DFT results

rhombohedral Hf4C3S [R-3m, no. 166] was studied in DFT-r2SCAN, where its average DOS within approximately ±0.4 eV of the Fermi level equals 0.305 states/eV per atom. Within DFT-HSE06, trigonal TiPt3Si6 [P3m1, no. 156] is found to have an average DOS within approximately ±0.4 eV of the Fermi level of 0.295 states/eV per atom. Ga substituting for Zn (Ga_Zn) in rhombohedral Ti2Pt3Zn2 [R-3m, no. 166] (1 out of 8) was studied in DFT (LDA), where its average DOS within approximately ±0.4 eV of the Fermi level equals 0.621 states/eV per atom. Within DFT-HSE06, monoclinic ordered Sn0.125Ge0.875 [Pm, no. 6] is found to have an average DOS within approximately ±0.4 eV of the Fermi level of 0.030 states/eV per atom. Within BEEF-vdW, hexagonal SrHf3As4 [P63/mmc, no. 194] is found to have an average DOS within approximately ±0.4 eV of the Fermi level of 0.362 states/eV per atom. Within optB88-vdW, Cd substituting for Ta (site 2 of 2) in 6R-TaS2 [R3m] (1 in 8) is found to have an average DOS within approximately ±0.4 eV of the Fermi level of 0.457 states/eV per atom. monoclinic Ti5Ru8Al3 [P2/m, no. 10] was studied in DFT-HSE06, where its average DOS within approximately ±0.4 eV of the Fermi level equals 0.286 states/eV per atom. Se substituting for S (site 6 of 8) in Hf2ZrTaS8 [Cm] (1 in 16) was studied in OFR2, where its average DOS within approximately ±0.4 eV of the Fermi level equals 0.290 states/eV per atom. Within DFT-HSE06, a neutral C self-interstitial (C_i) in hexagonal Zr4InSiC2 [P-6m2, no. 187] (32-atom simulation cell) is found to have an average DOS within approximately ±0.4 eV of the Fermi level of 0.280 states/eV per atom. Ag substituting for Pt (Ag_Pt) (site 1 of 2) in monoclinic YRh2Pt [C2/m, no. 12] (1 out of 9) was studied in HSE03, where its average DOS within approximately ±0.4 eV of the Fermi level equals 0.513 states/eV per atom. Ti substituting for Zr (site 3 of 5) in Zr12PdIn3 [P4/mmm] (4.17% Ti) was studied in DFT-PBEsol (remark: doubtful: the cells may differ in a second way, such as a distortion that only some of them made, so their differences needn't come from the stated change), where its average DOS within approximately ±0.4 eV of the Fermi level equals 1.006 states/eV per atom. Within optB88-vdW, Ba substituting for Sr (Ba_Sr) in hexagonal SrHg3 [P63/mmc, no. 194] (Ba doping level: 25%) is found to have an average DOS within approximately ±0.4 eV of the Fermi level of 0.513 states/eV per atom. Within DFT-r2SCAN, Ta substituting for Np (Ta_Np) in cubic NpAl2 [Fd-3m, no. 227] (1 out of 8) is found to have an average DOS within approximately ±0.4 eV of the Fermi level of 0.813 states/eV per atom, a spin polarization near EF of 45.97 %, a total magnetic moment per cell of 32.58 μ_B and a highest spin moment of any atom of 4.068 μ_B. Within DFT-HSE06, monoclinic Nb2B3 [C2/c, no. 15] is found to have an average DOS within approximately ±0.4 eV of the Fermi level of 0.243 states/eV per atom. Cl substituting for N (Cl_N) in marcasite-type RuN2 (1 out of 16) was studied in DFT-r2SCAN, where its average DOS within approximately ±0.4 eV of the Fermi level equals 0.397 states/eV per atom. Within DFT-HSE06, La4PdPS2 [P2/m] is found to have an average DOS within approximately ±0.4 eV of the Fermi level of 0.464 states/eV per atom, a VRH shear modulus G of 35.70 GPa, an E_VRH of 92.49 GPa, a Hill-averaged Poisson ratio of 0.296, a vL (polycrystal) of 4.562 km s⁻¹ and a vt (polycrystal) of 2.458 km s⁻¹. Within DFT-PBEsol, Ge substituting for C (Ge_C) in cubic Ni3ZnC [Pm-3m, no. 221] (1 out of 8) (remark: doubtful: the cell isn't fully relaxed) is found to have an average DOS within approximately ±0.4 eV of the Fermi level of 0.526 states/eV per atom. Within DFT-r2SCAN, hexagonal Mg4LaCu [P-62m, no. 189] is found to have an average DOS within approximately ±0.4 eV of the Fermi level of 0.619 states/eV per atom. Within DFT-PBEsol, a neutral Au monovacancy (V_Au) in Heusler ZrAu2In [Fm-3m, no. 225] (32-atom simulation cell) is found to have an average DOS within approximately ±0.4 eV of the Fermi level of 0.348 states/eV per atom. Within DFT-r2SCAN, a neutral O interstitial in Zr3C2Si [P63/mmc] (36-atom cell) is found to have an average DOS within approximately ±0.4 eV of the Fermi level of 0.274 states/eV per atom. Within r²SCAN+rVV10, Mn substituting for Ti (Mn_Ti) (site 2 of 2) in Ni3Ti-type TiPd3 (1 out of 12) is found to have an average DOS within approximately ±0.4 eV of the Fermi level of 0.249 states/eV per atom, a spin polarization near EF of 4.36 %, a total magnetic moment per cell of 4.981 μ_B and a highest spin moment of any atom of 4.400 μ_B. Within rev-vdW-DF2, a neutral Ge-on-Rh antisite (Ge_Rh) (site 1 of 3) in tetragonal La2Rh4Ge3Si [P-4m2, no. 115] (40-atom simulation cell) is found to have an average DOS within approximately ±0.4 eV of the Fermi level of 0.624 states/eV per atom. Ag substituting for Pt (Ag_Pt) (site 1 of 5) in tetragonal WPt14Pd [P4/mmm, no. 123] (1 out of 28) was studied in DFT-r2SCAN, where its average DOS within approximately ±0.4 eV of the Fermi level equals 1.097 states/eV per atom. Os substituting for Fe (Os_Fe) in tetragonal FeSi2 (1 out of 8) was studied in DFT-HSE06, where its average DOS within approximately ±0.4 eV of the Fermi level equals 0.257 states/eV per atom.